When MnCoGe₂ (space group P2₁/m) is calculated with PET-OMat, harmonic, on a structure that the potential relaxed and DFT didn't, the minimum optical mode frequency at Γ from a machine-learning force field (MLFF, imaginary modes negative) is 90 cm^-1, the highest Γ-point phonon frequency without LO-TO splitting (machine-learning potential) is 274 cm^-1, the lowest cell-doubling zone-boundary phonon frequency (MLIP, imaginary modes shown as negative) is -27 cm^-1, the MLIP minimum phonon frequency ω_min (negative if imaginary, otherwise 0) is -27 cm^-1 and the MLIP maximum phonon frequency is 281 cm^-1.
When BaPdAl2O5 (space group C2) is calculated with PET-MAD, harmonic, on a structure that the potential relaxed and DFT didn't, the minimum optical mode frequency at Γ from a machine-learning force field (MLFF, imaginary modes negative) is 32 cm^-1, the highest Γ-point phonon frequency without LO-TO splitting (machine-learning potential) is 940 cm^-1, the lowest cell-doubling zone-boundary phonon frequency (MLIP, imaginary modes shown as negative) is 17 cm^-1, the MLIP minimum phonon frequency ω_min (negative if imaginary, otherwise 0) is 0 cm^-1, the MLIP maximum phonon frequency is 966 cm^-1 and the MLIP-predicted mean phonon wavenumber is 396 cm^-1.
We ran PET-MAD, harmonic, on a structure that the potential relaxed and DFT didn't on Sr₂InAlO₅ (space group Ima2) and found that its minimum optical mode frequency at Γ from a machine-learning force field (MLFF, imaginary modes negative) is -47 cm^-1, its highest Γ-point phonon frequency without LO-TO splitting (machine-learning potential) is 782 cm^-1, its lowest cell-doubling zone-boundary phonon frequency (MLIP, imaginary modes shown as negative) is -46 cm^-1, its MLIP minimum phonon frequency ω_min (negative if imaginary, otherwise 0) is -47 cm^-1 and its MLIP maximum phonon frequency is 849 cm^-1.
When Cu₂RhO₂F (space group P2₁/m) is calculated with PET-MAD, harmonic, on a structure that the potential relaxed and DFT didn't, the minimum optical mode frequency at Γ from a machine-learning force field (MLFF, imaginary modes negative) is 97 cm^-1, the highest Γ-point phonon frequency without LO-TO splitting (machine-learning potential) is 684 cm^-1, the lowest cell-doubling zone-boundary phonon frequency (MLIP, imaginary modes shown as negative) is 31 cm^-1, the MLIP minimum phonon frequency ω_min (negative if imaginary, otherwise 0) is 0 cm^-1, the MLIP maximum phonon frequency is 685 cm^-1 and the MLIP-predicted mean phonon wavenumber is 327 cm^-1.
When NiGaTe₂ (space group P3m1) is calculated with PET-MAD, harmonic, on a structure that the potential relaxed and DFT didn't, the minimum optical mode frequency at Γ from a machine-learning force field (MLFF, imaginary modes negative) is 58 cm^-1, the highest Γ-point phonon frequency without LO-TO splitting (machine-learning potential) is 224 cm^-1, the lowest cell-doubling zone-boundary phonon frequency (MLIP, imaginary modes shown as negative) is 16 cm^-1, the MLIP minimum phonon frequency ω_min (negative if imaginary, otherwise 0) is 0 cm^-1, the MLIP maximum phonon frequency is 246 cm^-1 and the MLIP-predicted mean phonon wavenumber is 133 cm^-1.
We ran PET-MAD, harmonic, on a structure that the potential relaxed and DFT didn't on Mo₂PdCu (space group Pmma) and found that its minimum optical mode frequency at Γ from a machine-learning force field (MLFF, imaginary modes negative) is 6 cm^-1, its highest Γ-point phonon frequency without LO-TO splitting (machine-learning potential) is 237 cm^-1, its lowest cell-doubling zone-boundary phonon frequency (MLIP, imaginary modes shown as negative) is -31 cm^-1, its MLIP minimum phonon frequency ω_min (negative if imaginary, otherwise 0) is -31 cm^-1 and its MLIP maximum phonon frequency is 237 cm^-1.
We ran PET-OMat, harmonic, on a structure that the potential relaxed and DFT didn't on CuInO(AsO4) (space group Pnma) and found that its minimum optical mode frequency at Γ from a machine-learning force field (MLFF, imaginary modes negative) is 20 cm^-1, its highest Γ-point phonon frequency without LO-TO splitting (machine-learning potential) is 861 cm^-1, its lowest cell-doubling zone-boundary phonon frequency (MLIP, imaginary modes shown as negative) is 25 cm^-1, its MLIP minimum phonon frequency ω_min (negative if imaginary, otherwise 0) is 0 cm^-1, its MLIP maximum phonon frequency is 868 cm^-1 and its MLIP-predicted mean phonon wavenumber is 344 cm^-1.
We ran PET-OMat, harmonic, on a structure that the potential relaxed and DFT didn't on RuNbO₅ (space group P2₁/c) and found that its minimum optical mode frequency at Γ from a machine-learning force field (MLFF, imaginary modes negative) is 36 cm^-1, its highest Γ-point phonon frequency without LO-TO splitting (machine-learning potential) is 912 cm^-1, its lowest cell-doubling zone-boundary phonon frequency (MLIP, imaginary modes shown as negative) is 18 cm^-1, its MLIP minimum phonon frequency ω_min (negative if imaginary, otherwise 0) is 0 cm^-1, its MLIP maximum phonon frequency is 942 cm^-1 and its MLIP-predicted mean phonon wavenumber is 366 cm^-1.
We ran PET-MAD, harmonic, on a structure that the potential relaxed and DFT didn't on BaNiTe₃ (space group P2₁/m) and found that its minimum optical mode frequency at Γ from a machine-learning force field (MLFF, imaginary modes negative) is 4 cm^-1, its highest Γ-point phonon frequency without LO-TO splitting (machine-learning potential) is 230 cm^-1, its lowest cell-doubling zone-boundary phonon frequency (MLIP, imaginary modes shown as negative) is 3 cm^-1, its MLIP minimum phonon frequency ω_min (negative if imaginary, otherwise 0) is 0 cm^-1, its MLIP maximum phonon frequency is 230 cm^-1 and its MLIP-predicted mean phonon wavenumber is 109 cm^-1.
When RhGa₃P₂ (space group Cm) is calculated with PET-MAD, harmonic, on a structure that the potential relaxed and DFT didn't, the minimum optical mode frequency at Γ from a machine-learning force field (MLFF, imaginary modes negative) is 13 cm^-1, the highest Γ-point phonon frequency without LO-TO splitting (machine-learning potential) is 407 cm^-1, the lowest cell-doubling zone-boundary phonon frequency (MLIP, imaginary modes shown as negative) is 6 cm^-1, the MLIP minimum phonon frequency ω_min (negative if imaginary, otherwise 0) is 0 cm^-1, the MLIP maximum phonon frequency is 407 cm^-1 and the MLIP-predicted mean phonon wavenumber is 212 cm^-1.
We ran PET-OMat, harmonic, on a structure that the potential relaxed and DFT didn't on Sr3Mo2Al3 (space group Pmm2) and found that its minimum optical mode frequency at Γ from a machine-learning force field (MLFF, imaginary modes negative) is -39 cm^-1, its highest Γ-point phonon frequency without LO-TO splitting (machine-learning potential) is 506 cm^-1, its lowest cell-doubling zone-boundary phonon frequency (MLIP, imaginary modes shown as negative) is -138 cm^-1, its MLIP minimum phonon frequency ω_min (negative if imaginary, otherwise 0) is -138 cm^-1 and its MLIP maximum phonon frequency is 510 cm^-1.
When LaMoGa (space group Pmmn) is calculated with PET-OMat, harmonic, on a structure that the potential relaxed and DFT didn't, the minimum optical mode frequency at Γ from a machine-learning force field (MLFF, imaginary modes negative) is 3 cm^-1, the highest Γ-point phonon frequency without LO-TO splitting (machine-learning potential) is 257 cm^-1, the lowest cell-doubling zone-boundary phonon frequency (MLIP, imaginary modes shown as negative) is 2 cm^-1, the MLIP minimum phonon frequency ω_min (negative if imaginary, otherwise 0) is 0 cm^-1, the MLIP maximum phonon frequency is 260 cm^-1 and the MLIP-predicted mean phonon wavenumber is 125 cm^-1.
When Ag₂ZnCoS₃ (space group Pm) is calculated with PET-MAD, harmonic, on a structure that the potential relaxed and DFT didn't, the minimum optical mode frequency at Γ from a machine-learning force field (MLFF, imaginary modes negative) is 4 cm^-1, the highest Γ-point phonon frequency without LO-TO splitting (machine-learning potential) is 449 cm^-1, the lowest cell-doubling zone-boundary phonon frequency (MLIP, imaginary modes shown as negative) is -39 cm^-1, the MLIP minimum phonon frequency ω_min (negative if imaginary, otherwise 0) is -39 cm^-1 and the MLIP maximum phonon frequency is 449 cm^-1.
When Mo₂SiO₅ (space group P1̄) is calculated with PET-MAD, harmonic, on a structure that the potential relaxed and DFT didn't, the minimum optical mode frequency at Γ from a machine-learning force field (MLFF, imaginary modes negative) is 140 cm^-1, the highest Γ-point phonon frequency without LO-TO splitting (machine-learning potential) is 1026 cm^-1, the lowest cell-doubling zone-boundary phonon frequency (MLIP, imaginary modes shown as negative) is 63 cm^-1, the MLIP minimum phonon frequency ω_min (negative if imaginary, otherwise 0) is 0 cm^-1, the MLIP maximum phonon frequency is 1055 cm^-1 and the MLIP-predicted mean phonon wavenumber is 427 cm^-1.
When InMo₂N₃ (space group P6̄m2) is calculated with PET-MAD, harmonic, on a structure that the potential relaxed and DFT didn't, the minimum optical mode frequency at Γ from a machine-learning force field (MLFF, imaginary modes negative) is 52 cm^-1, the highest Γ-point phonon frequency without LO-TO splitting (machine-learning potential) is 725 cm^-1, the lowest cell-doubling zone-boundary phonon frequency (MLIP, imaginary modes shown as negative) is 41 cm^-1, the MLIP minimum phonon frequency ω_min (negative if imaginary, otherwise 0) is 0 cm^-1, the MLIP maximum phonon frequency is 736 cm^-1 and the MLIP-predicted mean phonon wavenumber is 365 cm^-1.
We ran PET-MAD, harmonic, on a structure that the potential relaxed and DFT didn't on Ta2RuAu (space group P4/nmm) and found that its minimum optical mode frequency at Γ from a machine-learning force field (MLFF, imaginary modes negative) is 42 cm^-1, its highest Γ-point phonon frequency without LO-TO splitting (machine-learning potential) is 200 cm^-1, its lowest cell-doubling zone-boundary phonon frequency (MLIP, imaginary modes shown as negative) is 22 cm^-1, its MLIP minimum phonon frequency ω_min (negative if imaginary, otherwise 0) is 0 cm^-1, its MLIP maximum phonon frequency is 228 cm^-1 and its MLIP-predicted mean phonon wavenumber is 123 cm^-1.
We ran PET-OMat, harmonic, on a structure that the potential relaxed and DFT didn't on Y₄B₃ (space group Pmma) and found that its minimum optical mode frequency at Γ from a machine-learning force field (MLFF, imaginary modes negative) is 14 cm^-1, its highest Γ-point phonon frequency without LO-TO splitting (machine-learning potential) is 700 cm^-1, its lowest cell-doubling zone-boundary phonon frequency (MLIP, imaginary modes shown as negative) is 6 cm^-1, its MLIP minimum phonon frequency ω_min (negative if imaginary, otherwise 0) is 0 cm^-1, its MLIP maximum phonon frequency is 700 cm^-1 and its MLIP-predicted mean phonon wavenumber is 290 cm^-1.
When BiSc₂F₃ (space group P4mm) is calculated with PET-MAD, harmonic, on a structure that the potential relaxed and DFT didn't, the minimum optical mode frequency at Γ from a machine-learning force field (MLFF, imaginary modes negative) is 36 cm^-1, the highest Γ-point phonon frequency without LO-TO splitting (machine-learning potential) is 603 cm^-1, the lowest cell-doubling zone-boundary phonon frequency (MLIP, imaginary modes shown as negative) is 18 cm^-1, the MLIP minimum phonon frequency ω_min (negative if imaginary, otherwise 0) is 0 cm^-1, the MLIP maximum phonon frequency is 626 cm^-1 and the MLIP-predicted mean phonon wavenumber is 220 cm^-1.
When BaSn2O5 (space group Pbam) is calculated with PET-MAD, harmonic, on a structure that the potential relaxed and DFT didn't, the minimum optical mode frequency at Γ from a machine-learning force field (MLFF, imaginary modes negative) is 76 cm^-1, the highest Γ-point phonon frequency without LO-TO splitting (machine-learning potential) is 687 cm^-1, the lowest cell-doubling zone-boundary phonon frequency (MLIP, imaginary modes shown as negative) is 51 cm^-1, the MLIP minimum phonon frequency ω_min (negative if imaginary, otherwise 0) is 0 cm^-1, the MLIP maximum phonon frequency is 715 cm^-1 and the MLIP-predicted mean phonon wavenumber is 331 cm^-1.
When WCu₃As₄ (space group Cm) is calculated with PET-MAD, harmonic, on a structure that the potential relaxed and DFT didn't, the minimum optical mode frequency at Γ from a machine-learning force field (MLFF, imaginary modes negative) is 10 cm^-1, the highest Γ-point phonon frequency without LO-TO splitting (machine-learning potential) is 285 cm^-1, the lowest cell-doubling zone-boundary phonon frequency (MLIP, imaginary modes shown as negative) is 3 cm^-1, the MLIP minimum phonon frequency ω_min (negative if imaginary, otherwise 0) is 0 cm^-1, the MLIP maximum phonon frequency is 289 cm^-1 and the MLIP-predicted mean phonon wavenumber is 159 cm^-1.
When SrCrTiO₆ (space group P1̄) is calculated with PET-MAD, harmonic, on a structure that the potential relaxed and DFT didn't, the minimum optical mode frequency at Γ from a machine-learning force field (MLFF, imaginary modes negative) is 24 cm^-1, the highest Γ-point phonon frequency without LO-TO splitting (machine-learning potential) is 935 cm^-1, the lowest cell-doubling zone-boundary phonon frequency (MLIP, imaginary modes shown as negative) is 12 cm^-1, the MLIP minimum phonon frequency ω_min (negative if imaginary, otherwise 0) is 0 cm^-1, the MLIP maximum phonon frequency is 953 cm^-1 and the MLIP-predicted mean phonon wavenumber is 379 cm^-1.
We ran PET-MAD, harmonic, on a structure that the potential relaxed and DFT didn't on NaTaWN₄ (space group Pnma) and found that its minimum optical mode frequency at Γ from a machine-learning force field (MLFF, imaginary modes negative) is 59 cm^-1, its highest Γ-point phonon frequency without LO-TO splitting (machine-learning potential) is 965 cm^-1, its lowest cell-doubling zone-boundary phonon frequency (MLIP, imaginary modes shown as negative) is 40 cm^-1, its MLIP minimum phonon frequency ω_min (negative if imaginary, otherwise 0) is 0 cm^-1, its MLIP maximum phonon frequency is 966 cm^-1 and its MLIP-predicted mean phonon wavenumber is 384 cm^-1.
We ran PET-MAD, harmonic, on a structure that the potential relaxed and DFT didn't on Cu₂AuGe (space group Pmma) and found that its minimum optical mode frequency at Γ from a machine-learning force field (MLFF, imaginary modes negative) is 9 cm^-1, its highest Γ-point phonon frequency without LO-TO splitting (machine-learning potential) is 304 cm^-1, its lowest cell-doubling zone-boundary phonon frequency (MLIP, imaginary modes shown as negative) is 4 cm^-1, its MLIP minimum phonon frequency ω_min (negative if imaginary, otherwise 0) is 0 cm^-1, its MLIP maximum phonon frequency is 304 cm^-1 and its MLIP-predicted mean phonon wavenumber is 144 cm^-1.
When LaScHfO₅ (space group Fdd2) is calculated with PET-MAD, harmonic, on a structure that the potential relaxed and DFT didn't, the minimum optical mode frequency at Γ from a machine-learning force field (MLFF, imaginary modes negative) is 69 cm^-1, the highest Γ-point phonon frequency without LO-TO splitting (machine-learning potential) is 739 cm^-1, the lowest cell-doubling zone-boundary phonon frequency (MLIP, imaginary modes shown as negative) is 46 cm^-1, the MLIP minimum phonon frequency ω_min (negative if imaginary, otherwise 0) is 0 cm^-1, the MLIP maximum phonon frequency is 741 cm^-1 and the MLIP-predicted mean phonon wavenumber is 328 cm^-1.
We ran PET-OMat, harmonic, on a structure that the potential relaxed and DFT didn't on Fe₅N (space group P2/m) and found that its minimum optical mode frequency at Γ from a machine-learning force field (MLFF, imaginary modes negative) is -89 cm^-1, its highest Γ-point phonon frequency without LO-TO splitting (machine-learning potential) is 665 cm^-1, its lowest cell-doubling zone-boundary phonon frequency (MLIP, imaginary modes shown as negative) is -88 cm^-1, its MLIP minimum phonon frequency ω_min (negative if imaginary, otherwise 0) is -89 cm^-1 and its MLIP maximum phonon frequency is 666 cm^-1.
When Ta2NiO4Se2 (space group Pmm2) is calculated with PET-OMat, harmonic, on a structure that the potential relaxed and DFT didn't, the minimum optical mode frequency at Γ from a machine-learning force field (MLFF, imaginary modes negative) is -2216 cm^-1 and the highest Γ-point phonon frequency without LO-TO splitting (machine-learning potential) is 4462 cm^-1.
When Bi₂ZnZrO₆ (space group Cc) is calculated with PET-MAD, harmonic, on a structure that the potential relaxed and DFT didn't, the minimum optical mode frequency at Γ from a machine-learning force field (MLFF, imaginary modes negative) is 54 cm^-1, the highest Γ-point phonon frequency without LO-TO splitting (machine-learning potential) is 641 cm^-1, the lowest cell-doubling zone-boundary phonon frequency (MLIP, imaginary modes shown as negative) is 49 cm^-1, the MLIP minimum phonon frequency ω_min (negative if imaginary, otherwise 0) is 0 cm^-1, the MLIP maximum phonon frequency is 654 cm^-1 and the MLIP-predicted mean phonon wavenumber is 290 cm^-1.
When CuInO (space group P3) is calculated with PET-MAD, harmonic, on a structure that the potential relaxed and DFT didn't, the minimum optical mode frequency at Γ from a machine-learning force field (MLFF, imaginary modes negative) is 19 cm^-1, the highest Γ-point phonon frequency without LO-TO splitting (machine-learning potential) is 642 cm^-1, the lowest cell-doubling zone-boundary phonon frequency (MLIP, imaginary modes shown as negative) is 9 cm^-1, the MLIP minimum phonon frequency ω_min (negative if imaginary, otherwise 0) is 0 cm^-1, the MLIP maximum phonon frequency is 642 cm^-1 and the MLIP-predicted mean phonon wavenumber is 241 cm^-1.
When Sr₂GeO₃ (space group P2₁/c) is calculated with PET-MAD, harmonic, on a structure that the potential relaxed and DFT didn't, the minimum optical mode frequency at Γ from a machine-learning force field (MLFF, imaginary modes negative) is 50 cm^-1, the highest Γ-point phonon frequency without LO-TO splitting (machine-learning potential) is 653 cm^-1, the lowest cell-doubling zone-boundary phonon frequency (MLIP, imaginary modes shown as negative) is 39 cm^-1, the MLIP minimum phonon frequency ω_min (negative if imaginary, otherwise 0) is 0 cm^-1, the MLIP maximum phonon frequency is 656 cm^-1 and the MLIP-predicted mean phonon wavenumber is 262 cm^-1.
We ran PET-MAD, harmonic, on a structure that the potential relaxed and DFT didn't on Cu3MoO3 (space group Cmmm) and found that its minimum optical mode frequency at Γ from a machine-learning force field (MLFF, imaginary modes negative) is -208 cm^-1, its highest Γ-point phonon frequency without LO-TO splitting (machine-learning potential) is 972 cm^-1, its lowest cell-doubling zone-boundary phonon frequency (MLIP, imaginary modes shown as negative) is -208 cm^-1, its MLIP minimum phonon frequency ω_min (negative if imaginary, otherwise 0) is -208 cm^-1 and its MLIP maximum phonon frequency is 992 cm^-1.
When MgHf₃Mo (space group P3) is calculated with PET-MAD, harmonic, on a structure that the potential relaxed and DFT didn't, the minimum optical mode frequency at Γ from a machine-learning force field (MLFF, imaginary modes negative) is 9 cm^-1, the highest Γ-point phonon frequency without LO-TO splitting (machine-learning potential) is 300 cm^-1, the lowest cell-doubling zone-boundary phonon frequency (MLIP, imaginary modes shown as negative) is 4 cm^-1, the MLIP minimum phonon frequency ω_min (negative if imaginary, otherwise 0) is 0 cm^-1, the MLIP maximum phonon frequency is 300 cm^-1 and the MLIP-predicted mean phonon wavenumber is 131 cm^-1.
When LaMnHfO5 (space group Pbam) is calculated with PET-OMat, harmonic, on a structure that the potential relaxed and DFT didn't, the minimum optical mode frequency at Γ from a machine-learning force field (MLFF, imaginary modes negative) is 55 cm^-1, the highest Γ-point phonon frequency without LO-TO splitting (machine-learning potential) is 683 cm^-1, the lowest cell-doubling zone-boundary phonon frequency (MLIP, imaginary modes shown as negative) is 51 cm^-1, the MLIP minimum phonon frequency ω_min (negative if imaginary, otherwise 0) is 0 cm^-1, the MLIP maximum phonon frequency is 684 cm^-1 and the MLIP-predicted mean phonon wavenumber is 319 cm^-1.